[r2SCAN with HSE06 band edges] Al7BN8 (Cm), interstitial Ta, an ordered alloy (remark: a lower state may be missing; the guest may have taken a host atom's site; spin-orbit coupling matters here, and is left out; less sure for a partly filled d or f shell; the host's gap may be too narrow): (2+/0) level relative to the valence band maximum = 2.90 eV, (2+/0) level's depth below the conduction band minimum = 2.18 eV
[hybrid DFT (HSE06)] interstitial Si near the interface of SiO2 on Si(001) (model 3), 2.3 Å into amorphous SiO₂ from interface 1, bonded to 2 O + 2 Si at charge +2 and to 3 Si at charge -2 (remark: one site in one model; its depth differs with its charge): spin-only total magnetic moment of the supercell, charge state -2 = 0.00 Bohr magnetons, nearest-neighbor distance of the Si atom, to Si, charge state -2 = 2.276 Å, net atomic charge on the Si atom from IAO population analysis, charge state -2 = -0.32 e
[r2SCAN+rVV10] NH₂/H-terminated AlN(10-10) (one NH₂ on each surface Al, one H on each surface N), band of the rock of CH3 bonded to N (mixed with the antisymmetric N-C stretch of CH3 bonded to N; the 3rd highest in wavenumber of 3 such; 6 modes per cell) at the reacting site after the step N-H* + Hf(NMe2)4 → N-Hf(NMe2)3* + HNMe2, cell covering 0.9 square nanometres (remark: not checked against measurements; noisy force constants; the product may have lower forms): infrared band strength per cell for out-of-plane polarisation = 1.7 km/mol
[r2SCAN+rVV10 on rescaled r2SCAN geometries] IrO₂ (P4₂/mnm), Cl in an interstitial position, another low-energy configuration, substitutional Cl on the O sublattice with the ejected O left off-lattice, Cl with 3 Ir and 5 O neighbors and 0.38 Å from the closest O site of the perfect crystal (remark: not checked against measurements): energy relative to the most stable r2SCAN site (Cl with 3 Ir and 2 O neighbors, host O displaced off the lattice sites) excluding zero-point energy = 0.08 eV
[hybrid DFT (HSE06)] an In vacancy near the interface of Al2O3 on In0.5Ga0.5As(110), 2.6 Å into the In0.5Ga0.5As from interface 2, the lower (110) face of In0.5Ga0.5As against Al2O3, at a site bonded to 4 As (remark: one site in one model; the defect moves or rebonds away from this site; includes a wider rearrangement of the stack; this method missed its lab check): effective correlation energy U for defect charge q = +1 = 1.27 eV
[B3LYP-D4/C-PCM] cleavage of the Al–O bond by HF in water for the Al(OH)F(H₂O)-OAl(OH)₂(H₂O) cluster model of Al₂O₃, extra explicit waters: 3, etchant: 1 M, path: new group binds to the metal first (remark: this method missed its lab check; the metal has fewer neighbors than in many solids, so may react far more easily than its film; the metal may hold too few waters; ωB97M-V's barriers on metals are below measured ones; forms with a further bridge, which can be much lower, were left out): free energy rise between the two structures that determine the ωB97M-V barrier (25 °C) = 48.1 kJ/mol
[HSE06-D3(BJ)//r2SCAN+rVV10 with a CCSD(T) cluster correction] SiO₂(101) (α-cristobalite, 4.9 single silanols/nm²), reaction O-SiH2(NEt2)* + OH → O-SiH2(NEtCHMe)* + H2O (hydrogen abstraction by a radical; following O-H* + SiH2(NEt2)2 → O-SiH2(NEt2)* + HNEt2; the grafted Si is bonded to one O of the surface), calculated in a cell of 1.63 square nanometers (remark: not checked against measurements): energy of the separated products relative to the separated reactants = -1.03 eV, energy of the adsorbed products relative to the separated reactants, prior to desorption = -1.21 eV, energy of desorption of the volatile reaction product = 0.18 eV
[TASK on r2SCAN geometries] MgZnO₂ (Pmc21) with Sn replacing 12.5% of the Mg atoms, i.e. 2.6×10²¹ Sn atoms per cm³, periodically doped ordered alloy, neutral impurities, r2SCAN cell parameters from before doping, excluding SOC (remark: not checked against measurements; the host is distorted throughout the cell): theoretical mean energy of the Sn s level in the gap above the valence band edge = 1.53 eV, theoretical Sn-s impurity band bottom relative to E_V = 1.24 eV, theoretical top of the in-gap Sn s band above the valence band maximum = 1.67 eV, filling of the Sn s level in the gap = 100 %, share on Sn of the Sn s level in the gap = 30 %
[HSE06 + one-dimensional multiphonon theory] InGaZnO₄ (P2/m), complex formed by Si replacing Ga and a vacant In site, cation-ordered model, 6-fold O-coordinated In site, mean neighbour distance 2.19 Å, spin moment 2 μB at charge 0 and 1 μB at charge -1 (remark: one charge is never the lowest (negative U); the same atoms are lower as another defect; the carrier changes its orbital on the way; from an extrapolated curve; such values missed their lab check badly, and real capture can be far faster): direct nonradiative multiphonon electron capture cross section at T = 300 K, initial charge state 0 = 2.7e-17 cm², direct nonradiative multiphonon electron capture cross section at T = 150 K, initial charge state 0 = 9e-18 cm², direct nonradiative multiphonon electron capture cross section at T = 450 K, initial charge state 0 = 5.6e-17 cm², direct multiphonon rate coefficient for electron capture at T = 300 K into the defect with initial charge q = 0 = 6.4e-10 cm³/s, E_σ for electron capture near 300 K, initial charge state q = 0 = 0.05 eV
[binary-encounter-Bethe (BEB) theory on G0W0 levels//ωB97X-D3(BJ)] gaseous Se(SiH3)Cl, name: chloro(silyl)selenium (remark: not checked against measurements): electron kinetic energy at the ionisation cross-section peak (E_peak) = 60 eV
[transition-state theory on HSE06-D3(BJ)//r2SCAN+rVV10 with a CCSD(T) cluster correction] Si₀.₅Ge₀.₅(100) surface with OH on the Si atom and H on the Ge atom of every dimer, on alternating sides of the dimer row, etch step (*GeH)(*Si)2Si(OH) + HF(g) → (*GeH)(*Si)2SiF + H2O(g) (HF replacing OH), reactant geometry at Si: r(Si–O) = 1.66, r(Si–Si) = 2.35 and 2.36, r(Si–Ge) = 2.47 Å, scissile bond 1.66 Å, A_cell = 1.22 nm² (remark: r2SCAN+rVV10 missed its lab check on barriers; one random arrangement of the alloy): log₁₀[r(1 Torr, 25 °C)/s⁻¹] for reaction from the gas phase (r per free site) = -10.3, log₁₀[r(1 Torr, 250 °C)/s⁻¹] for reaction from the gas phase (r per free site) = -5.0, log₁₀[r(1 Torr, 600 °C)/s⁻¹] for reaction from the gas phase (r per free site) = -2.1, log10(k/s⁻¹) for barrier crossing from the adsorbed state at 25 °C = -9.8, log10(k/s⁻¹) for barrier crossing from the adsorbed state at 250 °C = -0.4, log10(k/s⁻¹) for barrier crossing from the adsorbed state at 600 °C = 4.5
[DFT (LDA)] tetragonal (P42/nmc) Hf0.5Zr0.5O2 with La on 6.25% of the cation sites, Y on 6.25% of the cation sites and compensating vacancies on 3.12% of the O sites, stress-free, one quasi-random Hf14Zr14La2Y2O62 cell (remark: not checked against measurements): mean electronic dielectric constant = 5.27
[r2SCAN with semicore states] indium zinc oxide (amorphous, 1 In per 2 Zn), O atom (bonded to 2 In and 2 Zn at 1.92 to 2.40 Å), quenched sample no. 7, free of defects (remark: such values missed their lab check; a learned potential made the glass; the sign means little, as η is near 1): ¹⁷O quadrupolar coupling constant C_Q = 2.82 MHz
[PBEsol on HSE06 geometries] Al₂O₃/Si(001), Si dangling bond (backed by two Si and one O) (charge +1; 0.1 Å into the Si from the interface; nearest its centre are Si at 0.0 Å, O at 1.7 Å and O at 1.8 Å) in a stack (remark: atoms' shifts narrowly missed their lab check; one small model of the interface): initial-state Si 2p XPS shift produced by the defect at a single atomic site 3.8 Å from its center = 0.32 eV, initial-state ΔBE(Si 2p) due to the defect (single atom, 3rd highest ΔBE of 3 site types 3.9 Å from defect center) = 0.09 eV, change in Si 2p binding energy on introducing the defect (initial-state model, single-atom value, 2nd highest among 3 kinds of site 3.9 Å from the defect centre) = 0.34 eV, change in Si 2p binding energy on introducing the defect (initial-state model, single-atom value, highest among 3 kinds of site 3.9 Å from the defect centre) = 0.42 eV, initial-state O 1s XPS shift produced by the defect at a single atomic site 3.9 Å from its center = 0.26 eV
[r2SCAN+rVV10] rutile-type TiO₂–HfO₂ superlattice with (101) interfaces, alternating 1 and 3 cation planes, zero stress, space group Pc (remark: not checked against measurements): average distance from Ti to its bonded neighbors = 1.950 Å, shortest Ti–ligand distance = 1.870 Å, effective coordination number (ECoN) of Ti = 5.4, maximum displacement d_max of Ti from its ideal site = 0.16 Å, average distance from Hf to its bonded neighbors = 2.079 Å, shortest Hf–ligand distance = 2.066 Å
[r2SCAN+rVV10 on rescaled rev-vdW-DF2 geometries] substitutional Zr at a lattice site 5.2 Å below the ferromagnetic Ni(100) surface (remark: the same calculation in rev-vdW-DF2 missed its lab check on pure metals): E_f(Zr_Ni) vs. solid Zr and FM bulk Ni = -0.50 eV
[LAK on r2SCAN geometries] Si₃Ge in the P-4m2 structure with 2.08% substitution of Ge by N (2.5×10²⁰ cm⁻³), ordered alloy, neutral dopant supercell, cell not relaxed after doping (undoped r2SCAN lattice), m site, no spin-orbit (remark: not checked against measurements; another form is close in energy, and other methods may prefer it): shift of the lowest majority-spin VBM-derived level upon doping = -0.028 eV, spectral weight of the lowest level of the split valence band edge (majority spin) = 63 %, shift of the second-lowest majority-spin VBM-derived level upon doping = 0.045 eV, VBM spectral weight in the second lowest of its split levels (majority spin) = 31 %
[r2SCAN+rVV10//rev-vdW-DF2] Ti(CH₃)Cl₃(ads) → Ti(CH₂)Cl₃(ads) + H(ads) on C54 TiSi₂(111) (Si termination, N(CH₃)₂ precoverage 3.7 nm⁻²), 1.36 nm² of surface per periodic cell (remark: the same calculation in rev-vdW-DF2 missed its lab check on clean surfaces' barriers; the barrier may be far too high, as the path may not begin at the reactant's lowest pose; it binds differently on the clean surface): coverage-induced shift of the transition-state energy from its clean-surface value, both relative to the gas phase = 0.80 eV
[HSE06 on r2SCAN geometries] indium zinc oxide (amorphous, 2 In per 1 Zn), In atom (bonded to 6 O; to 5 O without the defect; 3.00 Å from the defect) at interstitial H (charge -1; as a hydroxyl; nearest metals Zn at 2.4 Å, Zn at 2.5 Å, In at 2.7 Å, In at 2.8 Å and In at 3.0 Å) (remark: such values missed their lab check, which had only other elements; a learned potential made the glass; metals trap two of the electrons, and in HSE06 such forms are almost never as stable as charge +1; includes a lasting rearrangement of the glass): C_Q (e²qQ/h) of ¹¹⁵In = -176 MHz
[HSE06 on r2SCAN geometries] indium gallium oxide (amorphous, 1 In per 2 Ga), Ga atom (with a share of the trapped electrons; neighbours O at 1.85, 1.93 and 2.02 Å; nearest metal Ga at 2.47 Å; 1.75 Å from the defect) at an O vacancy holding one H (charge -1; as H on metal; the missing O was bonded to 2 Ga; nearest metals Ga at 1.4 Å, Ga at 1.7 Å, Ga at 2.6 Å, In at 2.9 Å and In at 3.5 Å) (remark: such values missed their lab check; a learned potential made the glass; metals trap two of the electrons, and in HSE06 such forms are almost never as stable as charge +1; the sign means little, as η is near 1): ⁷¹Ga QCC (C_Q) = -30.8 MHz, asymmetry η_Q of the quadrupole coupling tensor = 0.92
[r2SCAN on HSE06 geometries] HfZrO₄ (Pc), complex formed by Sc replacing Hf and W replacing Hf, polar orthorhombic phase, Hf and Zr in alternate (001) planes, charge 0, spin 1/2, about C1 symmetry, nucleus: Hf with 7 O at 2.03 to 2.26 Å, 3.8 Å from the atom with the most spin (remark: hardly checked against measurements for such a metal; the isotropic part lacks core polarization): isotropic component of the ¹⁷⁷Hf hyperfine tensor = 3.08 MHz, axial part (A∥ − A_iso)/2 of the ¹⁷⁷Hf hyperfine tensor = 0.33 MHz
[DFT (r2SCAN)] indium gallium oxide (amorphous, 2 In per 1 Ga), O atom (bonded to 2 In and 1 Ga; 2.96 Å from the defect) at an O vacancy holding one H (charge -1; as H on metal; the missing O was bonded to 2 In and 1 Ga; nearest metals Ga at 1.6 Å, In at 1.9 Å, In at 2.4 Å, In at 3.1 Å and Ga at 3.1 Å) (remark: not checked against measurements; a learned potential made the glass; metals trap two of the electrons, and in HSE06 such forms are almost never as stable as charge +1; without the cell's charged background, about 0.2 eV higher per unit of positive charge; with the core hole its sign may differ): initial-state O 1s core-level shift (CLS) from the mean O binding energy in the defect-free film = 0.03 eV, defect-induced initial-state shift in the O 1s binding energy of the same atom = -0.01 eV
[r2SCAN with semicore states] amorphous Ga-Zn oxide (Ga:Zn = 5:1), O atom (bonded to 3 Ga and 1 Zn at 1.88 to 2.16 Å), defect-free, quenched sample 4 (remark: such values missed their lab check; a learned potential made the glass): ¹⁷O quadrupolar coupling constant C_Q = 2.35 MHz
[DFT (r2SCAN)] TiB₂ (P6/mmm), rhodium impurity atoms dissolved, chemical potentials bounded by the elemental phases or spontaneous vacancy formation, competing compounds not considered (remark: not checked against measurements; may not be converged with the cell's size; this route is in doubt): equilibrium activation energy for diffusion by the interstitial mechanism, relative to its most stable site (Ti-rich limit) = 6.28 eV, equilibrium activation energy for diffusion by the interstitial mechanism, relative to its most stable site (B-rich limit) = 9.09 eV
[hybrid DFT (HSE06)] cristobalite-like GeSe₂ (I-42d), Mn in an interstitial position, chemical potentials referenced to the elemental phases (remark: a lower state may be missing; a hybrid suits this metal reservoir poorly; not checked against measurements): defect formation energy with E_F halfway between the VBM and CBM = -0.81 eV, ground-state defect charge for E_F − E_V = E_g/2 = 2 e, defect formation energy at the valence band maximum (q = +2) = -3.26 eV, defect formation energy at the valence band maximum (q = 0) = -0.40 eV, defect formation energy at the valence band maximum (q = -2) = 3.75 eV
[HISS] interstitial hydrogen near the interface between GeO₂ and Ge(110), 2.4 Å deep in the Ge from interface 2, bonds to 2 Ge at charge +1 vs. 1 Ge at charge -1 (remark: one site in one model; shallow levels aren't counted): stable defect charge at E_F − E_V = 0, with E_V that of Ge = 1 e, stable charge state at the Ge CBM = -1 e
[optB88-vdW on rev-vdW-DF2 geometries] clean GaN(10-10) surface, ordered monolayer of the phosphonic acid C4H11O3P (R-PO(OH)2 → RPO3H* + H*, R = butyl, H* on a surface anion), 2.43 × 10¹⁴ molecules/cm², 2 per cell (remark: this kind of calculation missed its lab check; such changes were mostly too negative; protons moved, so the layer isn't quite the equation's product): work function shift ΔΦ on coating (vacuum-level step, excluding band bending) = 0.52 eV
[r2SCAN+rVV10] pristine Ta(110), C atom (bonded to O and 2 C, and to 2 Ta of the surface) of intact adsorbed acetylacetone (enol), 0.81 nm⁻² coverage: d_C-O = 1.47 Å, smallest bonded C–C distance = 1.48 Å, longest C–C bond length = 1.51 Å, minimum C–Ta bond distance to the substrate = 2.30 Å, longest C–Ta bond length to the surface = 2.55 Å, height above the topmost non-hydrogen atom of the adsorbate-free surface = 1.9 Å
[harmonic transition-state theory on r2SCAN+rVV10//rev-vdW-DF2] surface step Al(C₂H₅)Br₂* → AlBr₂* + C₂H₅* on Al-terminated ZrAl₃(110) with the D0₂₃ structure (remark: the same calculation in rev-vdW-DF2 missed its lab check on barriers; the saddle is mainly another motion than the bond's breaking): log₁₀ of the forward rate constant k_f (s⁻¹) at 200 °C = 9.3, log₁₀ of the forward rate constant k_f (s⁻¹) at 300 °C = 9.9, log₁₀ of the forward rate constant k_f (s⁻¹) at 400 °C = 10.2, lg(k_rev/s⁻¹) at 300 °C, site-normalised, unit coverages = 11.7, log10 γ at 300 °C, γ = reaction probability per gas-surface collision = 0.0
[rev-vdW-DF2] hydroxylated α-Al2O3(0001), with 15.3 bridging OH per nm², band of the torsion of CH3 bonded to Si (mixed with the skeletal bend at OH bonded to two Al; skeletal bend at Al bonded to six O; 4 modes per cell) at the reacting site before the step O-SiMe3* + Al2Me6 → O-Al2Me5* + SiMe4 (earlier: SiMe3(NMe2) binds at O-H and loses NMe2 as HNMe2), 1.4 nm² cell (remark: such values missed their lab check in r2SCAN+rVV10; less sure, as it couples to atoms that were held): intensity-weighted harmonic frequency ΣI_iω_i/ΣI_i = 332 cm⁻¹
[DFT (r2SCAN)] amorphous In-Ga-Zn-O (In:Ga:Zn = 1:2:1), O atom (bonded to 2 Ga and 2 Zn; 3.03 Å from the defect) at an O vacancy holding one H (charge +1; as H on metal; the missing O was bonded to 2 Ga and 1 Zn; nearest metals Ga at 1.6 Å, Zn at 2.6 Å, Ga at 2.7 Å, Ga at 2.9 Å and Ga at 3.1 Å) (remark: such values missed their lab check; a learned potential made the glass): ¹⁷O quadrupolar coupling constant C_Q = 3.79 MHz, asymmetry η_Q of the quadrupole coupling tensor = 0.73
[DFT (r2SCAN)] defect complex of an oxygen vacancy and an added fluorine atom near the a-HfO₂/a-SiO₂ heterointerface (model 2), 1.0 Å into the a-HfO₂ from interface 1 (remark: one site in one model; shallow levels aren't counted): stable charge state across the a-HfO₂ band gap = 1 e